First-principles data

ZrSe2, sheet, -1.2% uniaxial strain along a shortest lattice vector by GGA-PBEsol => ⟨d$_{NN}$⟩ 2.668 Å, vertical distance between the top and bottom atoms 3.174 Å, shortest bond length from Zr to its first coordination sphere 2.668 Å, maximum first-shell bond length around zirconium 2.677 Å, resulting in-plane strain in the transverse direction 0.244 %
tetragonal ordered Hf$_{0.6}$Zr$_{0.4}$N (I4/mmm), under +6.75% shear between [100] and [001] by GGA-PBEsol => ⟨d$_{NN}$⟩ 2.241 Å, shortest bond length from Hf to its first coordination sphere 2.229 Å, maximum first-shell bond length around hafnium 2.258 Å
TiCuAl2 (P4/mmm), on the lattice of CoCuAl2 by GGA-PBEsol => ⟨d$_{NN}$⟩ 2.499 Å, mean distance between the titanium site and the 8 closest atoms 2.499 Å
rhombohedral RuCo$_{3}$GeSi$_{3}$ (R3), +1.5% (0001) biaxial strain, out-of-plane dimension fixed by GGA-PBEsol => ⟨d$_{NN}$⟩ 2.336 Å, shortest bond length from Si to its first coordination sphere 2.322 Å, maximum first-shell bond length around silicon 2.906 Å